{"formula": "the gas-phase protolysis VCl4 + HCOOH → V(HCOO)Cl3 + HCl", "xc": "ωB97M-V//ωB97X-D3(BJ)", "remark": "this method missed its lab check on transition metals' reaction enthalpies", "ΔrH(298 K) [kJ mol⁻¹]": 17.4, "Gibbs free energy of reaction at 100 °C and 1 bar [kJ mol⁻¹]": 22.5, "Gibbs free energy of reaction at 200 °C and 1 bar [kJ mol⁻¹]": 23.6, "Gibbs free energy of reaction at 300 °C and 1 bar [kJ mol⁻¹]": 24.5, "Gibbs free energy of reaction at 400 °C and 1 bar [kJ mol⁻¹]": 25.3}
{"formula": "the gas-phase protolysis MoO2Br2 + CH3C(O)OH → MoO2(CH3C(O)O)Br + HBr", "xc": "PW6B95-D3(BJ)//ωB97X-D3(BJ)", "remark": "the same calculation in ωB97M-V missed its lab check on transition metals' reaction enthalpies", "ΔrH(298 K) [kJ mol⁻¹]": 17.7}
{"formula": "gas-phase formation of SiH₂ClN(CH₃)₂ and SnHCl₃ from SiH₃N(CH₃)₂ and SnCl₄ via ligand exchange", "xc": "r2SCAN-D4//ωB97X-D3(BJ)", "remark": "not checked against measurements", "ΔrH(298 K) [kJ mol⁻¹]": -44.7}
{"formula": "the gas-phase abstraction SiH2Cl2 + GeH3 → SiH2Cl + GeH3Cl", "xc": "PBE0-D3(BJ)//ωB97X-D3(BJ)", "ΔrH(298 K) [kJ mol⁻¹]": 48.1}
{"formula": "gas-phase conversion of SiHCl₂F to SiHClF₂ via protonolysis by HF with release of HCl", "xc": "PW6B95-D3(BJ)//ωB97X-D3(BJ)", "ΔrH(298 K) [kJ mol⁻¹]": -52.7}
{"formula": "gas-phase formation of Nb(CH₃)Cl₄ and Ga(CH₃)₂Cl from NbCl₅ and Ga(CH₃)₃ via ligand exchange", "xc": "CCSD(T)//ωB97X-D3(BJ)", "remark": "not checked against measurements", "ΔrH(298 K) [kJ mol⁻¹]": -29.7}
{"formula": "gas-phase formation of GaH₂(CH₃) and BH₂CH₃ from GaH(CH₃)₂ and BH₃ via ligand exchange", "xc": "CCSD(T)//ωB97X-D3(BJ)", "remark": "not checked against measurements", "ΔrH(298 K) [kJ mol⁻¹]": -16.0}
{"formula": "the gas-phase reaction Si(CH3)3(OCH3) + SiCl(OSiH3)3 → SiCl(CH3)3 + Si(OCH3)(OSiH3)3", "case": "second reactant: a molecular model of a chloride; surface modeled: silica", "xc": "PW6B95-D3(BJ)//ωB97X-D3(BJ)", "remark": "not checked against measurements", "ΔrH(298 K) [kJ mol⁻¹]": -24.7}
{"formula": "gas-phase conversion of AlH₂(C₂H₅) to AlH₃ via protonolysis by H₂ with release of C₂H₆", "xc": "ωB97M-V//ωB97X-D3(BJ)", "ΔrH(298 K) [kJ mol⁻¹]": -21.9, "Gibbs free energy of reaction at 100 °C and 1 bar [kJ mol⁻¹]": -22.2, "Gibbs free energy of reaction at 200 °C and 1 bar [kJ mol⁻¹]": -21.9, "Gibbs free energy of reaction at 300 °C and 1 bar [kJ mol⁻¹]": -21.3, "Gibbs free energy of reaction at 400 °C and 1 bar [kJ mol⁻¹]": -20.4}
{"formula": "the gas-phase ligand exchange SiCl(CH3)3 + SiCl(CH3)3 → SiCl2(CH3)2 + Si(CH3)4", "xc": "PBE0-D3(BJ)//ωB97X-D3(BJ)", "remark": "not checked against measurements", "ΔrH(298 K) [kJ mol⁻¹]": 14.3}
{"formula": "gas-phase ligand metathesis Cu(acac)2 + SiCl₄ → Cu(acac)Cl + SiCl₃OC(CH₃)(CHC(CH₃)(O))", "case": "acac: acetylacetonate", "xc": "PW6B95-D3(BJ)//ωB97X-D3(BJ)", "remark": "not checked against measurements", "ΔrH(298 K) [kJ mol⁻¹]": 33.3}
{"formula": "TaBr₅ + GeH₃ → TaBr₄ + GeH₃Br (abstraction, gas phase)", "xc": "r2SCAN-D4//ωB97X-D3(BJ)", "remark": "the same calculation in ωB97M-V missed its lab check on transition metals' reaction enthalpies; strong spin-orbit coupling is left out", "ΔrH(298 K) [kJ mol⁻¹]": -62.0}
{"formula": "AlF₃ + CH₃C(O)OH → Al(CH₃C(O)O)F₂ + HF (protonolysis, gas phase)", "xc": "r2SCAN-D4//ωB97X-D3(BJ)", "ΔrH(298 K) [kJ mol⁻¹]": -51.3}
{"formula": "gas-phase conversion of RhCl₃ to RhBrCl₂ via protonolysis by HBr with release of HCl", "xc": "r2SCAN-D4//ωB97X-D3(BJ)", "remark": "the same calculation in ωB97M-V missed its lab check on transition metals' reaction enthalpies; a ground state's spin is unsure", "ΔrH(298 K) [kJ mol⁻¹]": -23.3}
{"formula": "the gas-phase oxidative addition Ru(cod)(CO)2 + CH3OH → RuH(CH3O)(cod)(CO)2", "case": "cod: 1,5-cyclooctadiene", "xc": "ωB97M-V//ωB97X-D3(BJ)", "remark": "this method missed its lab check on transition metals' reaction enthalpies", "ΔrH(298 K) [kJ mol⁻¹]": -45.5, "Gibbs free energy of reaction at 100 °C and 1 bar [kJ mol⁻¹]": 21.0, "Gibbs free energy of reaction at 200 °C and 1 bar [kJ mol⁻¹]": 38.8, "Gibbs free energy of reaction at 300 °C and 1 bar [kJ mol⁻¹]": 56.5, "Gibbs free energy of reaction at 400 °C and 1 bar [kJ mol⁻¹]": 74.0}
{"formula": "gas-phase conversion of Zr(OH)₂Cl₂ to Zr(OH)₃Cl via protonolysis by H₂O with release of HCl", "xc": "ωB97M-V//ωB97X-D3(BJ)", "remark": "this method missed its lab check on transition metals' reaction enthalpies", "ΔrH(298 K) [kJ mol⁻¹]": 27.2, "Gibbs free energy of reaction at 100 °C and 1 bar [kJ mol⁻¹]": 25.2, "Gibbs free energy of reaction at 200 °C and 1 bar [kJ mol⁻¹]": 24.4, "Gibbs free energy of reaction at 300 °C and 1 bar [kJ mol⁻¹]": 23.5, "Gibbs free energy of reaction at 400 °C and 1 bar [kJ mol⁻¹]": 22.5}
{"formula": "gas-phase reaction Ir(hfac)(CO) + CH₃OH → IrH(CH₃O)(hfac)(CO)", "case": "hfac: hexafluoroacetylacetonate", "xc": "PBE0-D3(BJ)//ωB97X-D3(BJ)", "remark": "the same calculation in ωB97M-V missed its lab check on transition metals' reaction enthalpies", "ΔrH(298 K) [kJ mol⁻¹]": -125.1}
{"formula": "the gas-phase protolysis TaBr2F3 + HF → TaBrF4 + HBr", "xc": "CCSD(T)//ωB97X-D3(BJ)", "remark": "the same calculation in ωB97M-V missed its lab check on transition metals' reaction enthalpies", "ΔrH(298 K) [kJ mol⁻¹]": -31.2}
{"formula": "vapor-phase oxidative addition of SiH₂Cl₂ at the metal center of Ru(dmbd)(CO)₂ leading to Ru(SiH₂Cl)(dmbd)Cl(CO)₂", "case": "dmbd: 2,3-dimethylbutadiene", "xc": "r2SCAN-D4//ωB97X-D3(BJ)", "remark": "the same calculation in ωB97M-V missed its lab check on transition metals' reaction enthalpies", "ΔrH(298 K) [kJ mol⁻¹]": -63.5}
{"formula": "gas-phase acac-for-silyl exchange Co(acac)2 + SiH₂Cl₂ → Co(SiHCl₂)(acac) + Hacac", "case": "Hacac: acetylacetone (enol), acac: acetylacetonate", "xc": "PW6B95-D3(BJ)//ωB97X-D3(BJ)", "remark": "not checked against measurements", "ΔrH(298 K) [kJ mol⁻¹]": 160.9}
{"formula": "gas-phase conversion of NbCl₄F to NbCl₃F₂ via protonolysis by HF with release of HCl", "xc": "PBE0-D3(BJ)//ωB97X-D3(BJ)", "remark": "the same calculation in ωB97M-V missed its lab check on transition metals' reaction enthalpies", "ΔrH(298 K) [kJ mol⁻¹]": -25.7}
{"formula": "gas-phase formation of In(C₂H₅)₂(CH₃) and Zn(C₂H₅)(CH₃) from In(C₂H₅)(CH₃)₂ and Zn(C₂H₅)₂ via ligand exchange", "xc": "PBE0-D3(BJ)//ωB97X-D3(BJ)", "remark": "not checked against measurements", "ΔrH(298 K) [kJ mol⁻¹]": -4.5}
{"formula": "gas-phase ligand exchange Cu(dmap)2 + AlH(CH3)2 → CuH(dmap) + Al(dmap)(CH3)2", "case": "dmap: 1-dimethylamino-2-propoxide", "xc": "PBE0-D3(BJ)//ωB97X-D3(BJ)", "remark": "not checked against measurements", "ΔrH(298 K) [kJ mol⁻¹]": -88.6}
{"formula": "gas-phase formation of SnH₂ and SiH₃Cl from SnHCl and SiH₄ via ligand exchange", "xc": "r2SCAN-D4//ωB97X-D3(BJ)", "remark": "not checked against measurements", "ΔrH(298 K) [kJ mol⁻¹]": 53.2}